DFT results

formula, case, method, remark, result
clean TiN(100), "reaction Ru(EtCp)2 → C14H17Ru* + H* (by C-H scission, on the surface's metal atoms; Ru(EtCp)2 = bis(ethylcyclopentadienyl)ruthenium) at a full inhibitor layer of octylphosphonic acid (bound by OctPO3H2 → PC8H18O3* + ½ H2; 5.0 per nm²), less one molecule per cell,, 1.78 nm² slab cell, gas phase at 10 Pa", transition-state theory on rev-vdW-DF2//r2SCAN+rVV10, "not checked against measurements; a lower path may exist; from a constrained structure, not a true saddle; its electronic state is in doubt; the final products' energy is unknown; with estimated vibrations", "log10 of the net rate per site in s⁻¹, ignoring competing reactions (150 °C) -38.3; log10 of the net rate per site in s⁻¹, ignoring competing reactions (250 °C) -31.2; log10 of the net rate per site in s⁻¹, ignoring competing reactions (350 °C) -26.3"
pristine Cu(111), "reaction Ru(EtCp)2 → Ru(EtCp)* + EtCp* (Ru(EtCp)2 = bis(ethylcyclopentadienyl)ruthenium) at a full inhibitor layer of butanoic acid (bound by nPrCOOH → C4H7O2* + ½ H2; 6.1 per nm²), 1.48 nm² slab cell, gas phase at 10 Pa", transition-state theory on optB88-vdW//r2SCAN+rVV10, "not checked against measurements; a surface atom is drawn up, over an unknown barrier; from a constrained structure, not a true saddle; the inhibitors move aside, over an unknown barrier; with estimated vibrations", log10 of the rate constant of the reaction from the adsorbed state in s⁻¹ (250 °C) -22.9
pristine Ru(0001), "bis(ethylcyclopentadienyl)ruthenium adsorbed on a full inhibitor layer of hexanethiol (bound by HexSH → C6H13S* + ½ H2; 5.7 per nm²), less one molecule per cell,, 1.57 nm² slab cell, gas phase at 10 Pa", transition-state theory on rev-vdW-DF2//r2SCAN+rVV10, not checked against measurements; with estimated vibrations, "log10 of the equilibrium fractional coverage by the intact molecule, ignoring reactions (250 °C) -9.7"
a-HfO2 with a surface OH coverage of 6.7 per nm², "tris(cyclopentadienyl)lanthanum adsorbed, 1.19 nm² slab cell, gas phase at 10 Pa", transition-state theory on ωB97M-V//r2SCAN+rVV10, not checked against measurements; one patch of a glass that a learned potential made, "log10 of the equilibrium fractional coverage by the intact molecule, ignoring reactions (250 °C) 0.0"
w-CoO(0001) with a bridging OH density of 5.7 × 10¹⁴ cm⁻² (Co native oxide model), "reaction O-H* + Ru(tmm)(CO)3 → O-Ru(CO)3(tmm·H)* (Ru(tmm)(CO)3 = tricarbonyl(trimethylenemethane)ruthenium) at a full inhibitor layer of butylphosphonic acid (bound by BuPO3H2 → PC4H10O3* + H*; 2.8 per nm²), supercell area of 1.40 nm²", HSE06-D3(BJ)//r2SCAN+rVV10, "not checked against measurements; a product has no bond to the surface, and might desorb; a surface atom is drawn up, over an unknown barrier; other bonds change too", reaction energy (from the separated reactants to the adsorbed products) -0.15 eV
"methylated amorphous SiO2 (a model of SiOCH), with 2.8 Si-CH3 and 1.4 OH per nm²", "reaction CCTBA → Co2(CO)5(C6H10)* + CO (CCTBA = dicobalt hexacarbonyl tert-butylacetylene), 1.45 nm² cell, gas at 10 Pa", transition-state theory on HSE06-D3(BJ)//r2SCAN+rVV10, "r2SCAN+rVV10 missed its lab check on sticking probabilities; from a constrained structure, not a true saddle; one patch of a glass that a learned potential made; the slab may have a lower form; with estimated vibrations", Arrhenius activation energy of the reaction from the adsorbed state (250 °C) 1.40 eV; log10 of the rate constant of the reaction from the adsorbed state in s⁻¹ (250 °C) -2.1; log10 of the reaction probability per collision (250 °C) -13.5
(110)-oriented silicon terminated with one hydrogen per topmost surface atom, "reaction Si-H* + Ru(dmbd)(CO)3 → Si-Ru(CO)3(dmbd·H)* (Ru(dmbd)(CO)3 = tricarbonyl(2,3-dimethylbutadiene)ruthenium), 1.25 nm² slab cell, gas phase at 10 Pa", transition-state theory on optB88-vdW//r2SCAN+rVV10, "r2SCAN+rVV10 missed its lab check on sticking probabilities; the product can fall back, so it assumes a further step that takes 1 s; with estimated vibrations", "log10 of the net rate per site in s⁻¹, ignoring competing reactions (150 °C) -16.7; log10 of the net rate per site in s⁻¹, ignoring competing reactions (250 °C) -16.1; log10 of the net rate per site in s⁻¹, ignoring competing reactions (350 °C) -15.7; log10 of the net rate per site in s⁻¹, ignoring competing reactions (450 °C) -15.4"
bare Mo(110), "MoO2Cl2 adsorbed on a full inhibitor layer of phenylphosphonic acid (bound by PhPO3H2 → PC6H6O3* + ½ H2; 2.0 per nm²), 1.54 nm² cell, gas at 10 Pa", transition-state theory on r2SCAN+rVV10, not checked against measurements; with estimated vibrations, "log10 of the equilibrium fractional coverage by the intact molecule, ignoring reactions (400 °C) 0.0"